Simulation summary

crystal & space group & system & method & remark & result \\
\hline
amorphous In-Ga-O with In:Ga = 1:1 & - & O atom (bonded to 2 In and 2 Ga; 2.82 Å from the defect) at an O vacancy holding one H (charge -1; as H on metal; the missing O was bonded to 3 In; nearest metals In at 1.7 Å, In at 1.9 Å, In at 2.4 Å, Ga at 3.4 Å and In at 3.4 Å) & r2SCAN & such values missed their lab check; a learned potential made the glass; metals trap two of the electrons, and in HSE06 such forms are almost never as stable as charge +1 & quadrupole coupling C_Q of ¹⁷O 3.09 MHz; field-gradient asymmetry η 0.39 \\
elemental ruthenium (Ru) & #194 & free-standing 0.94 nm diameter [2-1-10] nanowire, 14-atom repeat unit, axial transport at 300 K & PBEsol + non-self-consistent spin-orbit coupling on rescaled r2SCAN geometries & not checked against measurements; functionals differ widely on its moments; its moments gain little, and may vanish with more k-points & ballistic conductance (Fermi level shifted by -0.2 eV) 13.5 G₀; ballistic conductance (Fermi level shifted by -0.1 eV) 14.2 G₀; ballistic conductance (Fermi level shifted by +0.1 eV) 14.7 G₀; ballistic conductance (Fermi level shifted by +0.2 eV) 14.3 G₀ \\
Cu atom dissolved interstitially in amorphous Ru₅₀Ta₅₀ & - & initially placed in the largest voids and relaxed, averaged over sites & r2SCAN & not checked against measurements; a learned potential made the glass & solution energy (against bulk Cu) 0.39 eV; solution energy at the easiest hop's saddle (against bulk Cu) 1.55 eV \\
amorphous InGaZnO₄ with a low mass density of 5.53 g cm⁻³ & - & O atom (bonded to 2 In, 1 Ga and 1 Zn; 2.96 Å from the defect) at interstitial H (charge -1; as H on metal; nearest metals In at 1.9 Å, In at 2.3 Å, Ga at 3.2 Å, In at 3.2 Å and In at 3.3 Å) & LAK on r2SCAN geometries & such values missed their lab check; a learned potential made the glass; usually not the lowest form at this charge & quadrupole coupling C_Q of ¹⁷O -1.96 MHz \\
the gas-phase reaction NH3 + SiH(OSiH3)3 → H2 + Si(NH2)(OSiH3)3 & - & second reactant: a molecular model of a hydride; surface modeled: silica & ωB97M-V//ωB97X-D3(BJ) & not checked against measurements & reaction enthalpy at 298 K -64.2 kJ/mol; Gibbs energy of reaction at 100 °C and 1 bar -58.5 kJ/mol; Gibbs energy of reaction at 200 °C and 1 bar -57.4 kJ/mol; Gibbs energy of reaction at 300 °C and 1 bar -56.7 kJ/mol; Gibbs energy of reaction at 400 °C and 1 bar -56.2 kJ/mol \\
bcc tungsten (100) surface beneath a thin Al₂O₃ film quenched from the melt & - & layer loading 50 atoms per square nanometre, mean of 2 model structures, 161 Å² cell in plane & r2SCAN + Boltzmann transport & this method missed its lab check; a learned potential made the layer; the bare face reconstructs in this cell & diffuseness 1 - p of electron scattering (share of drift momentum lost, 0 if specular) 0.814; added resistivity times thickness per surface of a thick film 15.83 μΩ cm nm \\
alpha-zirconium monosilicide & - & relaxed using the r2SCAN functional, b the shortest axis and a the longest & PBEsol + Boltzmann transport with a constant mean free path & not checked against measurements & transverse orbital magnetoresistance Δρ/ρ (averaged over three axes, with field times mean free path at 100 T nm) 3.8 %; transverse orbital magnetoresistance Δρ/ρ (averaged over three axes, with field times mean free path at 1000 T nm) 120 %; longitudinal orbital magnetoresistance Δρ/ρ (averaged over three axes, with field times mean free path at 100 T nm) 1.7 %; longitudinal orbital magnetoresistance Δρ/ρ (averaged over three axes, with field times mean free path at 1000 T nm) 34 % \\
gaseous Sn(OtBu)3 & - & name: tris(tert-butoxo)tin & binary-encounter-Bethe (BEB) theory on Hartree-Fock orbitals with an ωB97M-V threshold & not checked against measurements & total electron-impact ionization cross section at 50 eV 35.5 Å²; total electron-impact ionization cross section at 70 eV 38.3 Å²; total electron-impact ionization cross section at 100 eV 37.9 Å²; total electron-impact ionization cross section at 200 eV 30.5 Å²; total electron-impact ionization cross section at 500 eV 18.1 Å²; total electron-impact ionization cross section at 1000 eV 11.0 Å² \\
NaCl-type MgO–BeO superlattice with (001) orientation & - & 4 and 2 cation planes in turn, stress-free, space group Pmn21 & r2SCAN+rVV10 & not checked against measurements; the rock-salt cell is probably only metastable & theoretical band gap 5.40 eV \\
amorphous In-Ga-Zn-O (In:Ga:Zn = 1:1:2) & - & nearest metal to an H on metal at an O vacancy holding one H (charge +1) & r2SCAN & such values missed their lab check; a learned potential made the glass; some sites include a lasting rearrangement of the glass & size of the quadrupole coupling C_Q of ⁷¹Ga (highest of 5 sites where that is Ga) 18.2 MHz; scatter (1σ) of the size of the quadrupole coupling C_Q of ⁷¹Ga (over 5 sites where that is Ga) 2.3 MHz \\
bare amorphous Al2O3 & - & aniline adsorbed, 1.11 nm² cell & transition-state theory on rev-vdW-DF2//r2SCAN+rVV10 & this method missed its lab check on desorption; one patch of a glass that a learned potential made & Arrhenius activation energy of molecular desorption (250 °C) 1.49 eV; log10 of the rate constant of molecular desorption in s⁻¹ (150 °C) 0.3; log10 of the rate constant of molecular desorption in s⁻¹ (250 °C) 3.7; log10 of the rate constant of molecular desorption in s⁻¹ (350 °C) 6.0; log10 of the rate constant of molecular desorption in s⁻¹ (450 °C) 7.6 \\
bare Si₀.₅Ge₀.₅(001)-2×1 surface, epitaxially strained to silicon (−2.0%) & - & reaction GeH4(g) → GeH3* + H* (dissociative adsorption) at the two atoms of one dimer (bare Si and bare Si), surface supercell of 2.36 nm² & transition-state theory on RPBE//r2SCAN+rVV10 & r2SCAN+rVV10 missed its lab check on barriers; one random arrangement of the alloy & log10 of the rate of crossing the barrier in s⁻¹ (from the gas at 1 Torr, per free site, 400 °C) -1.0; log10 of the rate of crossing the barrier in s⁻¹ (from the gas at 1 Torr, per free site, 600 °C) -0.1; log10 of the rate of crossing the barrier in s⁻¹ (from the gas at 1 Torr, per free site, 800 °C) 0.6; log10 of the rate of crossing the barrier in s⁻¹ (from the gas at 1 Torr, per free site, 1000 °C) 1.0 \\
La5RuPb3 & P63/mcm & r2SCAN structure & r2SCAN + spin-orbit coupling & - & ballistic conductance per area (across the (0001) plane) 0.237 ×10¹⁵ S/m²; ballistic conductance per area (across the (10-10) plane) 0.107 ×10¹⁵ S/m²; ballistic conductance per area (across the (11-20) plane) 0.109 ×10¹⁵ S/m²; ballistic conductance per area (across the (10-11) plane) 0.192 ×10¹⁵ S/m² \\
Pb-doped tetragonal (P42/nmc) HfO₂ with Pb on 9.38% of cation sites and compensating vacancies on 4.69% of O sites & - & fully relaxed, single Hf₂₉Pb₃O₆₁ SQS & r2SCAN+rVV10 & this method missed its lab check; the tetragonal cell is distorted, and is tetragonal only on average & mean static permittivity (at fixed strain) 30.5; lowest principal static permittivity (at fixed strain) 23.2; middle principal static permittivity (at fixed strain) 27.7; highest principal static permittivity (at fixed strain) 40.5 \\
substitutional Mg at the Si site in an amorphous SiO₂ stack between Ru(0001) electrodes with 1.1 extra O/nm² & - & 2.8 Å from the outermost electrode plane at interface 1, site bonded to 4 O, 10.5×10¹³ cm⁻² & PBEsol & one site in one model; another form of the defect shifts it differently; only its sign was checked against measurements & shift of the electron barrier (positive if the effective work function rises) 1.30 eV \\
reaction Mo((CH3)3CN)* → Mo* + (CH3)3CN* on Si-terminated hexagonal MoSi2(10-11) & - & - & harmonic transition-state theory on rev-vdW-DF2 & this method missed its lab check on barriers; the saddle has no imaginary mode on a rigid slab; the barrier may be too low, as DFT didn't follow the whole path & log10 of the forward rate constant in s⁻¹ (200 °C) 0.4; log10 of the forward rate constant in s⁻¹ (300 °C) 2.5; log10 of the forward rate constant in s⁻¹ (400 °C) 4.0; log10 of the backward rate constant in s⁻¹ (300 °C, per site at unit coverages) 7.0 \\